reaction CH₃CH(CH₃)OH* → CH₃C(CH₃)OH* + H* on Ru(0001) precovered with 1.3 DMPD per nm², 1.59 nm² cell, dmpd: 2,4-dimethylpentadienyl / r2SCAN+rVV10//rev-vdW-DF2 (remark: the same calculation in rev-vdW-DF2 missed its lab check on clean surfaces' barriers; the clean surface's cell may differ in width) / energy of the transition state less that on the clean surface, both relative to the gas: 0.18 eV
elementary step H₂O* ⟶ OH* + H* on a Rh(111) surface precovered with hexafluoroacetylacetonate at 1.3 nm⁻², 1.57 nm² cell, hfac: hexafluoroacetylacetonate / r2SCAN+rVV10//rev-vdW-DF2 (remark: the same calculation in rev-vdW-DF2 missed its lab check on clean surfaces' barriers; the slab's lower magnetic state isn't used; the clean surface's cell may differ in width) / energy of the transition state less that on the clean surface, both relative to the gas: -0.19 eV